Compound	Symmetry	System	Method	Result
BaGaSbS4	P21/m	-	r2SCAN and r2SCAN+rVV10	electronic contribution to the dielectric constant 5.48; phonon contribution to the static permittivity 10.8; real part of the refractive index 2.34; birefringence Δn 0.168; optical reflectivity at photon energies below Eg 0.161; optical polarizability 26.9 Å³ per formula unit
Ca2BN2H	Pnma	positive charge carriers (holes)	HSE06 + SOC	thermoelectric power at 600 K and a carrier density of 1e+18 cm⁻³ 682 μV K⁻¹; thermoelectric power at 600 K and a carrier density of 1e+19 cm⁻³ 484 μV K⁻¹; thermoelectric power at 600 K and a carrier density of 1e+20 cm⁻³ 296 μV K⁻¹; thermoelectric power at 600 K and a carrier density of 1e+21 cm⁻³ 139 μV K⁻¹
Nb2O5	P21/m	at 600 K	r2SCAN+rVV10	phonon thermal conductivity 3.4 W m⁻¹ K⁻¹; κL (isotopically pure) 3.4 W m⁻¹ K⁻¹; lattice thermal conductivity of a polycrystal with 100 nm grains 3.0 W m⁻¹ K⁻¹; lattice thermal diffusivity (D_lat) 1.1 mm²/s; isochoric heat capacity per unit volume 3.06 MJ/(m³ K); heat-capacity-weighted anharmonic phonon linewidth as a percentage of frequency 4.8
Ca3Mn2Si3O12	I41/a	-	r2SCAN+U	single-axis rms displacement u_rms (Ca, 298 K) 0.078 Å; single-axis rms displacement u_rms (Mn, 298 K) 0.063 Å; single-axis rms displacement u_rms (Si, 298 K) 0.064 Å; single-axis rms displacement u_rms (O, 298 K) 0.079 Å
Ca3Cr3N5	P-1	at 600 K	r²SCAN	phonon thermal conductivity 1.8 W m⁻¹ K⁻¹; κL (isotopically pure) 1.8 W m⁻¹ K⁻¹; lattice thermal conductivity of a polycrystal with 100 nm grains 1.6 W m⁻¹ K⁻¹; lattice thermal diffusivity (D_lat) 0.62 mm²/s; isochoric heat capacity per unit volume 2.92 MJ/(m³ K); heat-capacity-weighted anharmonic phonon linewidth as a percentage of frequency 6.4
Nb3Au2	I4/mmm	-	PBEsol + SOC	intrinsic resistivity at 300 K 28 uOhm cm
Ca2TeO5	C2/c	-	r²SCAN	single-axis rms displacement u_rms (Ca, 298 K) 0.079 Å; single-axis rms displacement u_rms (Te, 298 K) 0.055 Å; single-axis rms displacement u_rms (O, 298 K) 0.086 Å
SnMo6Se8	R-3	-	r²SCAN	Fermi-level DOS including spin-orbit effects 0.44 per eV per atom